Calculated properties

crystal  space group  case  functional  remark  result
bixbyite indium oxide  Ia-3, No. 206  Fe interstitial defect  DFT-r2SCAN  -  dNN(Fe–O) at q = +4 1.87 Å; dNN(Fe–O) at q = +3 1.93 Å; dNN(Fe–O) at q = +2 1.95 Å
sinoite (disilicon dinitride oxide)  -  Fe interstitial defect  DFT-HSE06  -  dNN(Fe–O) at q = +2 2.11 Å; dNN(Fe–O) at q = +1 2.20 Å; dNN(Fe–N) at q = -1 2.05 Å; dNN(Fe–N) at q = -2 2.03 Å; dNN(Fe–N) at q = -3 2.01 Å
ZnInGaO4 (indium gallium zinc oxide)  R3m, No. 160  Fe at the Zn position  DFT-HSE06  this charge state isn't settled  dNN(Fe–O) at q = +1 1.91 Å; off-center displacement of Fe (charge state +1) 0.05 Å; dNN(Fe–O) at q = 0 2.00 Å; off-center displacement of Fe (charge state 0) 0.11 Å
alpha-quartz germanium dioxide  P3_121, No. 152  Fe at the Ge position  DFT-r2SCAN  -  dNN(Fe–O) at q = +2 1.66 Å; off-center displacement of Fe (charge state +2) 0.06 Å; dNN(Fe–O) at q = +1 1.71 Å; off-center displacement of Fe (charge state +1) 0.01 Å; dNN(Fe–O) at q = 0 1.76 Å; off-center displacement of Fe (charge state 0) 0.08 Å
cubic SrTiO3  Pm-3m  Fe on Ti's site  DD-RSH-CAM  this charge state isn't settled  dNN(Fe–O) at q = +2 1.94 Å; off-center displacement of Fe (charge state +2) 0.17 Å; dNN(Fe–O) at q = +1 1.93 Å; off-center displacement of Fe (charge state +1) 0.14 Å; dNN(Fe–O) at q = -1 2.01 Å; off-center displacement of Fe (charge state -1) 0.00 Å
macedonite (lead titanate)  -  Fe interstitial defect  DD-RSH-CAM  this charge state isn't settled  dNN(Fe–O) at q = +3 1.89 Å; dNN(Fe–O) at q = +2 1.93 Å; dNN(Fe–O) at q = +1 1.93 Å; dNN(Fe–O) at q = 0 1.98 Å
alpha-Ga2O3  R-3c  Fe on Ga's site  DFT-r2SCAN  -  dNN(Fe–O) at q = +2 1.81 Å; off-center displacement of Fe (charge state +2) 0.12 Å; dNN(Fe–O) at q = 0 1.93 Å; off-center displacement of Fe (charge state 0) 0.03 Å; dNN(Fe–O) at q = -1 1.98 Å; off-center displacement of Fe (charge state -1) 0.05 Å
α-alumina  -  Fe at the Al position  DFT-HSE06  -  dNN(Fe–O) at q = +2 1.80 Å; off-center displacement of Fe (charge state +2) 0.08 Å; dNN(Fe–O) at q = +1 1.84 Å; off-center displacement of Fe (charge state +1) 0.07 Å; dNN(Fe–O) at q = 0 1.91 Å; off-center displacement of Fe (charge state 0) 0.08 Å